Simulation summary

C3N10Sc6 [#166] | r²SCAN | formation energy -1.3 eV/atom
Ag2Cd8LaTl [#141] | r²SCAN | volume 22 Å³/atom
Cr7IrO32Ta8 [#1] | r2SCAN+U (remark: the magnetic order is undecided) | lead of parallel spins over the best other order -5 meV per magnetic atom
O14Pd2Pr3SmSn2 [#12] | r²SCAN | formation energy -2.4 eV/atom
Li10Lu10O19 [#5] | r²SCAN | electronic permittivity by r2SCAN 4.03
GaNiTa [#74] | r²SCAN | largest atomic moment 0.12 μB | magnetisation 0.06 T | size of the spin polarisation at Fermi level 23 %
HfMgO3 [#33], chlorine interstitial | the study of a defect (r2SCAN, against HSE06's band edges) | defect's formation energy in mid-gap, under the growth that favours it 4.65 eV | mid-gap cost of interstitial Cl from its element 3.45 eV
LaO6Sc2Y [#26] | PBE0 | formation energy -3.7 eV/atom
CsBa4Nb13O22 [I4mm] | r²SCAN | formation energy -2.7 eV/atom
CdZn2BeS4 [Pmn21] | HSE | calculated least direct gap 3.55 eV
gamma-CMo, (11-20)-oriented surface | r²SCAN | work function 4.2 eV [experiment: CMo (phase not stated): work function 3.8 eV]
K3O8Ta [#121] | HSE | calculated least direct gap 5.62 eV